## TaNi5 (1 0 0) surface (C2/m, monoclinic), d_slab = 11.4 Å
hybrid DFT (HSE06) results
density of states within about 0.2 eV of the Fermi level: 0.383 states/eV per atom

## Sn2Si3C2Ge3 (1 0 0) surface (I-4m2, tetragonal), d_slab = 7.5 Å
DFT (LDA) results
density of states within about 0.2 eV of the Fermi level: 0.301 states/eV per atom

## Ir3Co (11-20) surface (P-6m2, hexagonal), d_slab = 4.0 Å
DFT-PBEsol results
density of states within about 0.2 eV of the Fermi level: 1.757 states/eV per atom
spin polarisation near the Fermi level: -19.51 %
largest spin moment on one atom: 1.890 μB

## Mg4La2PtAg (Amm2, orthorhombic)
vdW-DF2 results
density of states within about 0.2 eV of the Fermi level: 0.584 states/eV per atom

## Pt2Pd5 (C2/m, monoclinic)
HSE12s results
density of states within about 0.2 eV of the Fermi level: 1.283 states/eV per atom

## SrCuAs, (11-20)-oriented film, slab thickness of about 8 Å, indexed in the ordered cell, As atoms nearest the surface replaced with Bi
DFT (LDA) results
density of states within about 0.2 eV of the Fermi level: 0.345 states/eV per atom

## IrPd2Sn4 (R-3m, rhombohedral)
vdW-DF2 results
density of states within about 0.2 eV of the Fermi level: 0.344 states/eV per atom

## Ti4GaC2As (P-6m2), (11-20) surface, 6.2 Å film
DFT-PBEsol results
density of states within about 0.2 eV of the Fermi level: 0.618 states/eV per atom

## CaY2O2 (I4/mmm), (101) surface, 11.3 Å film
DFT (LDA) results
remark: doubtful
density of states within about 0.2 eV of the Fermi level: 0.765 states/eV per atom

## PtPd (11-20) surface (P-6m2, hexagonal), d_slab = 6.8 Å
DFT (LDA) results
remark: doubtful
density of states within about 0.2 eV of the Fermi level: 1.963 states/eV per atom

## BaRh2Si2 (0 1 0) surface (P21/c, monoclinic), d_slab = 6.6 Å
DFT (r2SCAN) results
density of states within about 0.2 eV of the Fermi level: 0.493 states/eV per atom

## Nb5Se2 (I4/mmm, tetragonal), atomically thin sheet, layer number N = 1
DFT (r2SCAN) results
density of states within about 0.2 eV of the Fermi level: 0.723 states/eV per atom

## 4H-Ag (P63/mmc), (11-20) surface, 4.3 Å film
hybrid DFT (HSE06) results
remark: doubtful
density of states within about 0.2 eV of the Fermi level: 0.388 states/eV per atom

## Sc2N (0 0 1) surface (I41/amd, tetragonal), d_slab = 11.8 Å
SCAN+rVV10 results
density of states within about 0.2 eV of the Fermi level: 0.954 states/eV per atom

## Ru3PtGeSi3, (110) film, about 11 Å thick, with Pb for the outermost Si
DFT-PBEsol results
remark: doubtful
density of states within about 0.2 eV of the Fermi level: 0.383 states/eV per atom

## Hf2TaAu (1 1 0) surface (P4/mmm, tetragonal), d_slab = 4.7 Å
DFT-PBEsol results
density of states within about 0.2 eV of the Fermi level: 1.399 states/eV per atom